When Sc$_{2}$IrSi in P2$_{1}$/m is calculated with r²SCAN, the absorption of a small sphere in water (400 to 700 nm) is 15 μm²/μm³ and the absorption of a small sphere in water (700 to 1350 nm) is 4.9 μm²/μm³.

We ran r²SCAN on LaMgPdGa$_{2}$ in Imm2 and found that its plasma frequency is 4.40 eV, its rms Fermi velocity is 5.92 ×10⁵ m/s, its resistivity times mean free path is 15.6 ×10⁻¹⁶ Ω m², its lowest plasma frequency is 4.30 eV, its highest plasma frequency is 4.47 eV and its resistivity times mean free path along best axis is 14.8 ×10⁻¹⁶ Ω m².

When Rh$_{5}$Ir in C2/m is calculated with r²SCAN, the elastic constant (C44) is 211 GPa, the elastic constant (C55) is 159 GPa, the elastic constant (C66) is 211 GPa, the elastic constant (C15) is 36.0 GPa, the elastic constant (C25) is -0.6 GPa and the elastic constant (C35) is -37.7 GPa.

When Y$_{2}$AuZn$_{4}$Al$_{3}$ in P$\bar{4}$m2 is calculated with r²SCAN, the plasma frequency is 5.16 eV, the rms Fermi velocity is 7.25 ×10⁵ m/s, the resistivity times mean free path is 14.2 ×10⁻¹⁶ Ω m², the lowest plasma frequency is 4.94 eV, the highest plasma frequency is 5.27 eV and the resistivity times mean free path along best axis is 13.6 ×10⁻¹⁶ Ω m².

When Ag$_{7}$Nb(SO$_{4}$)$_{6}$ in R$\bar{3}$ is calculated with r²SCAN, the energy above hull is 0.0 meV/atom, the cohesive energy is 4.22 eV/atom and the density is 4.56 g/cm³.

We ran HSE on InSbS4 in P2/m and found that its calculated band gap is 1.12 eV.

We ran r²SCAN+U on fresnoite-type Ba$_{2}$VSi$_{2}$O$_{8}$ and found that its mean Bader basin volume (Ba) is 24.4 Å³, its mean Bader basin volume (V) is 7.9 Å³, its mean Bader basin volume (Si) is 2.8 Å³ and its mean Bader basin volume (O) is 15.8 Å³.

When BaSr$_{3}$Cl$_{8}$ in Pm$\bar{3}$m is calculated with r²SCAN+rVV10, the volume is 29.1 Å³ per atom.

When Ni$_{6}$CuZn$_{2}$ in C2/m is calculated with r²SCAN + SOC, the magnetic anisotropy constant is 0.29 MJ/m³, the magnetic anisotropy energy is 0.044 meV per magnetic atom, the magnetic anisotropy field is 3.3 T, the magnetic hardness parameter is 2.75, the bound on the energy product is 9 kJ/m³ and the spin magnetisation is 0.22 T.

We ran r²SCAN on MnPt$_{2}$Zn$_{2}$ in Cmmm and found that its nearest neighbours (Zn–Zn) is 2.43 Å, its nearest neighbours (Mn–Zn) is 2.64 Å and its nearest neighbours (Pt–Zn) is 2.64 Å.

When KScSn2Br8 in P2/m is calculated with r²SCAN + SOC, the valence spin splitting is 0.00 meV, the valence spin splitting coefficient α is 0.00 eV Å, the conduction spin splitting is 0.00 meV and the conduction spin splitting coefficient α is 0.00 eV Å.

When ScNiAu2 in I-4m2 is calculated with r²SCAN, the absorption of a small sphere in water (400 to 700 nm) is 12 μm²/μm³ and the absorption of a small sphere in water (700 to 1350 nm) is 3.6 μm²/μm³.

When BaMgAg$_{2}$ in Pmmn is calculated with r²SCAN, the calculated band gap is 0.00 eV.

We ran r²SCAN on VFe4AlSi2 in R-3m and found that its electron density of states mass is 12 m_e, its effective density of conduction states at 300 K is 1e+21 per cm³, its distance to the next conduction band is 0.00 eV, its hole mass is 0.70 m_e, its hole density of states mass is 1.2 m_e and its effective density of valence states at 300 K is 3.2e+19 per cm³.

We ran r²SCAN on La$_{3}$CoCu in P$\bar{1}$ and found that its elastic constant (C11) is 50.9 GPa, its elastic constant (C12) is 31.1 GPa, its elastic constant (C13) is 28.8 GPa, its elastic constant (C22) is 49.7 GPa, its elastic constant (C23) is 33.7 GPa and its elastic constant (C33) is 72.6 GPa.

We ran r²SCAN on CsRb$_{2}$HgF$_{5}$ in I4/mcm and found that its mean Bader basin volume (Cs) is 35.3 Å³, its mean Bader basin volume (Rb) is 24.6 Å³, its mean Bader basin volume (Hg) is 22.1 Å³ and its mean Bader basin volume (F) is 17.1 Å³.

We ran r²SCAN shifted to the HSE06 gap + SOC on Na$_{2}$PbI$_{4}$ in Cmmm and found that its refractive index at long wavelengths is 2.18, its electronic permittivity is 4.75, its refractive index at 589 nm is 2.35, its birefringence at long wavelengths is 0.031, its birefringence at 589 nm is 0.061 and its Abbe number is 7.9.

We ran HSE on C22H15Cl2O6P in P1 and found that its calculated band gap is 4.61 eV.

When Cr$_{2}$PdPt$_{6}$ in C2/m is calculated with r²SCAN, the elastic constant (C46) is -2.3 GPa.

When KFeRhSe3 in P-1 is calculated with r²SCAN shifted to the HSE06 gap, the calculated onset above band gap is 0.31 eV, the onset of direct absorption at 10 per μm is 1.78 eV, the direct absorption at 589 nm is 24 per μm and the efficiency of an ideal solar cell 0.5 μm thick by direct absorption is 22.8 %.

We ran r²SCAN+U on Na$_{2}$V$_{3}$F$_{8}$ in C2/m and found that its energy above hull is 33 meV/atom and its density is 3.32 g/cm³.

When TaW$_{2}$Se$_{4}$S$_{2}$ in R3m is calculated with r²SCAN+rVV10, the formation energy is -0.81 eV per atom.

We ran HSE on Rb$_{5}$AuO$_{2}$S in P4/mmm and found that its calculated band gap is 2.47 eV.

We ran r²SCAN on Zr$_{2}$GaAl$_{3}$ in R$\bar{3}$m and found that its calculated band gap is 0.00 eV.